gaseous Zr(SiMe3)(OMe)3⁻, doublet, anion of: trimethoxo(trimethylsilyl)zirconium by ωB97X-D3(BJ) (remark: the ion is at best metastable) => charge on the Zr atom from Hirshfeld population analysis (HPA) 0.47 e, net Hirshfeld charge on the TMS ligand -0.45 e, minimum q_Hirshfeld among the OMe ligands -0.37 e, highest charge on one methoxido ligand from Hirshfeld population analysis -0.33 e, Zr Hirshfeld spin population 0.78, SiMe3 Hirshfeld spin population 0.11
gaseous Zr(OMe)3(OSiMe3), name: trimethoxo(trimethylsiloxo)zirconium by ωB97X-D3(BJ) => charge on the Zr atom from Hirshfeld population analysis (HPA) 0.89 e, net Hirshfeld charge per methoxo group -0.21 e, Hirshfeld fragment charge of the OTMS group -0.25 e